optB86b-vdW predicts that orthorhombic yttrium sesquitelluride (Y<sub>2</sub>Te<sub>3</sub>) (Cmcm, orthorhombic) has a calculated energy band gap of 0.00 eV. DFT-r2SCAN predicts that TlCdSbS3 (Pmn21) has a net magnetic moment μ of 0.00 μB/atom. DFT-r2SCAN predicts that the (101) surface of tetragonal yttrium oxide fluoride (YOF) (P-4, tetragonal) has a surface energy of 1.06 J/m^2. r2SCAN+rVV10 gives Pb3GeTe4 (I-43m) an enthalpy of formation of -0.34 eV/atom. DFT-r2SCAN predicts that the (011) surface of Ra2Pb (Pnma) has a surface energy of 0.41 J/m^2. r2SCAN+rVV10 predicts that triclinic Na<sub>2</sub>Pt<sub>3</sub>Sb<sub>2</sub>O<sub>12</sub> (P-1, triclinic) has a volume per atom of 12.4 Å^3/atom. DFT-r2SCAN predicts that hexagonal Ba<sub>3</sub>NiC<sub>6</sub> (P6<sub>3</sub>/m, hexagonal) has a bulk modulus B of 47 GPa. PBE0 predicts that rhombohedral Ra<sub>6</sub>LuAc(BO<sub>3</sub>)<sub>6</sub> (R-3, rhombohedral) has a volume per atom of 15.7 Å^3/atom.